Calculated properties

1. Hf0.5Zr0.5O2:(Ba,Ta) in the polar Pca2₁ phase, on 3.12% and 6.25% of cation sites respectively, at zero stress, single quasirandom Zr15Hf14Ta2BaO64 supercell without domain walls, tensor axes: 1 long axis, 3 along P (P = 0 in fluorite): HSE06 (remark: not checked against measurements) elastic constant C44 88 GPa, elastic constant C55 80 GPa, elastic constant C66 119 GPa
2. HfO2:(Sr,W) in the polar Pca2₁ phase, on 6.25% and 6.25% of cation sites respectively, at zero stress, single quasirandom Hf28Sr2W2O64 supercell without domain walls, tensor axes: 1 long axis, 3 along P (P = 0 in fluorite): LDA (remark: not checked against measurements) elastic constant C44 88 GPa, elastic constant C55 89 GPa, elastic constant C66 127 GPa
3. Hf0.5Zr0.5O2:(Si,Ce) in the polar Pca2₁ phase, on 6.25% and 6.25% of cation sites respectively, at zero stress, single quasirandom Hf14Zr14Si2Ce2O64 supercell without domain walls, tensor axes: 1 long axis, 3 along P (P = 0 in fluorite): r2SCAN+rVV10 (remark: not checked against measurements) elastic constant C44 78 GPa, elastic constant C55 53 GPa, elastic constant C66 95 GPa
4. ZrO2:(Zn,Mo) in the polar Pca2₁ phase, on 6.25% and 6.25% of cation sites respectively, at zero stress, single quasirandom Zr28Zn2Mo2O64 supercell without domain walls, tensor axes: 1 long axis, 3 along P (P = 0 in fluorite): LDA (remark: not checked against measurements) elastic constant C44 76 GPa, elastic constant C55 80 GPa, elastic constant C66 103 GPa
5. charge-compensated Gd/Ti co-doped polar orthorhombic Hf0.5Zr0.5O2 (Pca2_1) with Gd on 6.25% and Ti on 3.12% of cation sites and vacancies on 1.56% of O sites, at zero stress, single quasirandom Zr15Hf14Gd2TiO63 supercell without domain walls, tensor axes: 1 long axis, 3 along P (P = 0 in fluorite): PBEsol (remark: not checked against measurements) elastic constant C44 76 GPa, elastic constant C55 73 GPa, elastic constant C66 110 GPa
6. polar orthorhombic (Pca21) Hf0.5Zr0.5O2 with Sr on 3.12% of the cation sites, compensating vacancies on 1.56% of the O sites and uncompensated vacancies on 3.12% of the O sites, stress-free, one quasi-random Zr16Hf15SrO61 cell, single domain, axis 1 the long one and 3 along the polarization as counted from fluorite: LDA (remark: not checked against measurements) elastic constant C44 83 GPa, elastic constant C55 86 GPa, elastic constant C66 120 GPa
7. polar orthorhombic (Pca21) Hf0.25Zr0.75O2 with Sr on 6.25% of the cation sites and compensating vacancies on 3.12% of the O sites, stress-free, one quasi-random Zr23Hf7Sr2O62 cell, single domain, axis 1 the long one and 3 along the polarization as counted from fluorite: r2SCAN (remark: not checked against measurements) elastic constant C44 82 GPa, elastic constant C55 69 GPa, elastic constant C66 97 GPa
8. Hf0.5Zr0.5O2:(Ca,Ta) in the polar Pca2₁ phase, on 6.25% and 12.5% of cation sites respectively, at zero stress, single quasirandom Hf13Zr13Ta4Ca2O64 supercell without domain walls, tensor axes: 1 long axis, 3 along P (P = 0 in fluorite): r2SCAN (remark: not checked against measurements) elastic constant C44 85 GPa, elastic constant C55 79 GPa, elastic constant C66 120 GPa
9. polar Pca2₁ phase of HfO2 with 6.25 cat.% Lu and compensating vacancies on 1.56% of O sites, (001) film, -2% biaxial strain, Hf30Lu2O63 SQS cell, single domain, axis 1 = long axis, axis 3 ∥ P (fluorite reference): r2SCAN (remark: not checked against measurements) elastic constant C44 94 GPa, elastic constant C55 95 GPa, elastic constant C66 140 GPa
10. HfO2:(Mg,W) in the polar Pca2₁ phase, on 3.12% and 3.12% of cation sites respectively, at zero stress, single quasirandom Hf30MgWO64 supercell without domain walls, tensor axes: 1 long axis, 3 along P (P = 0 in fluorite): r2SCAN (remark: not checked against measurements) elastic constant C44 92 GPa, elastic constant C55 86 GPa, elastic constant C66 128 GPa
11. charge-compensated La/Gd co-doped polar orthorhombic Hf0.5Zr0.5O2 (Pca2_1) with La on 6.25% and Gd on 6.25% of cation sites and vacancies on 3.12% of O sites, at zero stress, single quasirandom Hf14Zr14La2Gd2O62 supercell without domain walls, tensor axes: 1 long axis, 3 along P (P = 0 in fluorite): HSE06 (remark: not checked against measurements) elastic constant C44 76 GPa, elastic constant C55 57 GPa, elastic constant C66 94 GPa
12. polar Pca2₁ phase of ZrO2 doped with C on 1.56% of anion sites and compensated by vacancies on 1.56% of O sites, fully relaxed Zr32CO62 supercell, single-domain, x_1 along the long axis and x_3 along P, with P referenced to fluorite: r2SCAN+rVV10 (remark: not checked against measurements) elastic constant C44 79 GPa, elastic constant C55 77 GPa, elastic constant C66 108 GPa
13. S-substituted polar orthorhombic HfO2 (Pca2_1) with S on 3.12% of the anion sites, fully relaxed Hf32O62S2 supercell, single-domain, x_1 along the long axis and x_3 along P, with P referenced to fluorite: r2SCAN (remark: not checked against measurements) elastic constant C44 84 GPa, elastic constant C55 92 GPa, elastic constant C66 133 GPa
14. HfO2:(Al,V) in the polar Pca2₁ phase, on 9.38% and 9.38% of cation sites respectively, at zero stress, single quasirandom Hf26Al3V3O64 supercell without domain walls, tensor axes: 1 long axis, 3 along P (P = 0 in fluorite): LDA (remark: not checked against measurements) elastic constant C44 76 GPa, elastic constant C55 44 GPa, elastic constant C66 96 GPa